DFT results

1. chalcopyrite As2MgSi (I-42d, No. 122), P = 1 GPa: DFT-PBEsol (remark: without LO-TO splitting) highest phonon wavenumber at q = 0 (without LO–TO splitting) 396 cm^-1
2. COSe (R3m), on the lattice of COS: HSE06+D3 (remark: without LO-TO splitting) highest phonon wavenumber at q = 0 (without LO–TO splitting) 2063 cm^-1
3. tetragonal As3CuHf2 (P-4m2, No. 115): rev-vdW-DF2 (remark: without LO-TO splitting) highest phonon wavenumber at q = 0 (without LO–TO splitting) 214 cm^-1
4. orthorhombic CuIrZr (Cmcm, No. 63), P = 5 GPa: DFT-PBEsol (remark: without LO-TO splitting) highest phonon wavenumber at q = 0 (without LO–TO splitting) 250 cm^-1